* MoO3-II in P21/m, N on O's site, site 2e at 0.23 0.25 0.45: HSE06 (remark: further charges may be stable) (+3/+1) transition level above the valence band 1.95 eV, (+3/+1) transition level below the conduction band 1.60 eV, (+1/-1) transition level above the valence band 2.17 eV, (+1/-1) transition level below the conduction band 1.37 eV
* triclinic Li3GaB2O6(100) surface in P-1, terminated by O over Li2B, O and O, from the bulk band edges: HSE06 CBM depth below vacuum 1.05 eV
* tetragonal Rh5MgSc4(100) surface in P4/mmm, terminated by Sc4Mg over 5 Rh: r2SCAN electron work function 3.33 eV
* monoclinic RuSc3C4(20-1) surface in C2/m, terminated by a half layer of Sc over 2 C, Sc and Ru: r2SCAN mean in-plane tensile surface stress 0.7 N/m
* tetragonal Bi2Ni2ZrMg(001) surface in I-42d, terminated by a half layer of Ni over MgZrBi2, from the bulk band edges: r2SCAN IP 3.70 eV
* ZnTeSe (Se content 11.1%) in F-43m, random substitutional alloy: HSE06 computed SOC-corrected band gap 1.97 eV, computed bowing constant of the band gap 1.21 eV
* rock-salt zirconium monocarbide(110) surface in Fm-3m, terminated by ZrC over ZrC: r2SCAN mean in-plane tensile surface stress 1.3 N/m
* CaCu3Sn4O12 in Im-3: r2SCAN atomic volume 11.2 A^3/atom
* orthorhombic In4PdLa in Cmcm, neutral In monovacancy, Wyckoff 4c, x = 0, y = 0.57, z = 0.25, indium-rich: r2SCAN defect formation energy (no ionic relaxation) 1.16 eV, net moment change 0.0 μ_B
* Zr1.25Sc3.75Si3 in P63/mcm, random alloy: r2SCAN atomic volume 19.5 A^3/atom
* orthorhombic ZnCdO2(110) surface in Pna21, terminated by O over Zn, from the bulk band edges: r2SCAN IP 6.02 eV
* cubic GaCo3(111) surface in Fm-3m, terminated by Ga over Co and, on the other side, terminated by Co over Co and Co: r2SCAN average surface energy 2.17 J/m², average tensile surface stress (τ11 + τ22)/2 2.0 N/m
* cubic Mg24Er5(100) surface in I-43m, terminated by 2 Mg over Er: r2SCAN electron work function 3.06 eV
* orthorhombic SrLiBS3(001) surface in Pnma, terminated by 3 S over SrB, from the bulk band edges: HSE06 CBM depth below vacuum 3.13 eV
* monoclinic Ga4MgO7 in C2/c, Zn substitutional on Ga, Wyckoff site 8f, x = 0.12, y = 0.44, z = 0.71: r2SCAN with HSE06 band edges (0/-1) acceptor level above the valence band 1.67 eV, (0/-1) acceptor level below the conduction band 2.84 eV
* orthorhombic SnB4S7(010) surface in Pmn21, terminated by Sn over B2S2: r2SCAN E_CBM − ESS (lowest unoccupied surface state) 0.80 eV, mean in-plane tensile surface stress -0.2 N/m
* monoclinic vanadia (V2O5) in Cc, Li interstitial defect: r2SCAN with HSE06 band edges (remark: further charges may be stable) emission bandwidth at 300 K for hole capture by a center of charge 0 0.58 eV
* β-thorium(IV) chloride, Y substitutional on Th: r2SCAN+rVV10 with HSE06 band edges (remark: further charges may be stable) zero-phonon line (ZPL) for electron capture at q = 0 3.96 eV, Franck–Condon relaxation energy on electron trapping by the 0 charge state 1.61 eV, mean energy of the phonons coupled to electron capture by a center of charge 0 27 meV, Huang–Rhys factor S (lower bound, electron capture, q = 0) 58.9, classical CC-diagram barrier to nonradiative electron trapping by a defect of charge 0 0.86 eV, emission peak energy for radiative electron capture in charge state 0 2.35 eV
* triclinic Ni3K4O6 in P1: r2SCAN+U magnetization M 0.00 μB/atom
* brannerite-type zinc metavanadate, interstitial vanadium: DD-RSH-CAM (remark: further charges may be stable) (+5/+4) transition level above the valence band 1.51 eV, (+5/+4) transition level below the conduction band 3.36 eV, (+4/+3) transition level above the valence band 1.61 eV, (+4/+3) transition level below the conduction band 3.25 eV, (+3/+2) triple donor level above the valence band 1.69 eV, (+3/+2) triple donor level below the conduction band 3.18 eV
* HgCd3Te4 in P-43m, (110) surface, ending in Cd2Te2 over HgCdTe2, from the bulk band edges: HSE06 CBM depth below vacuum 4.46 eV
* diamond cubic Si in Fd-3m, C on Si's site next to P on Si's site: HSE06 binding energy (EF at the VBM, energy cost of separating the pair) -0.70 eV, binding energy (EF at midgap, energy cost of separating the pair) -0.70 eV, binding energy (EF at the CBM, energy cost of separating the pair) 0.10 eV, binding energy (neutral pair from neutral constituents, energy cost of separating the pair) -0.18 eV
* orthorhombic cobalt(II) chromate (CoCrO4) in Cmcm, (112) surface, terminated by O over O, O and CrO, from the bulk band edges: r2SCAN+U CBM depth below vacuum 5.83 eV
* rhombohedral CoAgS2(01-15) surface in R-3m, terminated by a half layer of Ag over S: r2SCAN surface formation energy 0.77 J/m²
* cubic Al18Mo2Mg3(100) surface in Fd-3m, terminated by 2 Al over MgAl4: r2SCAN electron work function 4.45 eV
* alpha-Mg2V2O7 in P21/c, N on O's site, site 4e at 0.17 0.13 0.96, in the growth that favours it most: r2SCAN with HSE06 band edges (remark: further charges may be stable) formation energy in the +3 charge state with the Fermi level at the valence band maximum 0.21 eV, formation energy in the +2 charge state with the Fermi level at the valence band maximum 0.50 eV, formation energy in the +1 charge state with the Fermi level at the valence band maximum 2.14 eV, formation energy in the 0 charge state with the Fermi level at the valence band maximum 3.75 eV, formation energy in the -1 charge state with the Fermi level at the valence band maximum 6.29 eV
* cubic Tl3Sm(110) surface in Pm-3m, terminated by SmTl over 2 Tl: r2SCAN electron work function 3.32 eV
* RbZr2(PO4)3 in R-3c, N on O's site, site 36f at 0.05 0.21 0.2: r2SCAN with HSE06 band edges (+1/0) donor level above the valence band 1.63 eV, (+1/0) donor level below the conduction band 4.70 eV, (0/-1) acceptor level above the valence band 2.61 eV, (0/-1) acceptor level below the conduction band 3.72 eV
* monoclinic In2Ag2Se3S in C2, In monovacancy: r2SCAN+rVV10 with HSE06 band edges (remark: further charges may be stable) number of unpaired electrons (q = 0) 1, number of unpaired electrons (q = -1) 0.00, number of unpaired electrons (q = -3) 0.00
* monoclinic strontium gallate (SrGa2O4) in P21/c, neutral Sr monovacancy, lattice site 4e, (x, y, z) = (0.2, 0.15, 0.2), at the Sr-rich chemical potential: r2SCAN net moment change 0.0 μ_B
* zinc-blende carborundum, Gd substitutional on C: HSE06 (remark: further charges may be stable; 4f levels left out) (+3/+2) triple donor level above the valence band 1.12 eV, (+3/+2) triple donor level below the conduction band 1.11 eV, (+2/+1) double donor level above the valence band 1.60 eV, (+2/+1) double donor level below the conduction band 0.63 eV
* tetragonal Ni8Fe in I4/mmm, dilute Si impurity: r2SCAN (remark: it replaces Fe; with a chemical potential of -0.54 eV for the replaced atom) solution energy relative to the elemental solute -1.46 eV